When a neutral O interstitial in HfZrGe2O8 (space group I-4) (24-atom cell) is calculated with PBEsol, the calculated largest spacing between adjacent energy levels near the Fermi level is 3.929 eV and the calculated gap between the highest occupied and lowest unoccupied levels is 3.929 eV.
We ran PBEsol on Mg2In3AlO8 (space group #166) and found that its calculated largest spacing between adjacent energy levels near the Fermi level is 2.110 eV and its calculated gap between the highest occupied and lowest unoccupied levels is 2.110 eV.
When Mg2Pb4S5Se (space group #156) is calculated with PBE, the calculated largest spacing between adjacent energy levels near the Fermi level is 0.359 eV and the calculated gap between the highest occupied and lowest unoccupied levels is 0.359 eV.
We ran r2SCAN+D3(BJ) on the point defect I(Se) (site 3 of 3) in Ga4Se3S (space group #6) (1 of 12 replaced) and found that its calculated largest spacing between adjacent energy levels near the Fermi level is 1.449 eV and its calculated gap between the highest occupied and lowest unoccupied levels is 0.000 eV.